Simulation summary

Within PBEsol, a Mg atom occupying a Na lattice site (Mg_Na) (site 3 of 4) in triclinic Na4FeO4 (sodium ferrate(IV)) (P-1, #2) (12.5% Mg doping) is found to have a net spin moment of the cell of 9 μB and a largest spin moment on one atom of 3.733 μB. Within PBE+D3, a P atom occupying an O lattice site (P_O) (6-fold site) in hexagonal lanthanum sesquioxide (P-3m1, #164) (+1.5% (0001) epitaxial strain, dopant fraction 1/18) is found to have a net spin moment of the cell of 1 μB and a largest spin moment on one atom of 0.666 μB.